TaC [Fm-3m], dissolved Ir, rich limits set by the pure elements or spontaneous vacancies, ignoring other compounds | RPBE on r2SCAN geometries (remark: not checked against measurements) | equilibrium activation energy of diffusion as an interstitial, from its most stable site (Ta-rich): 7.37 eV | equilibrium activation energy of diffusion as an interstitial, from its most stable site (C-rich): 7.78 eV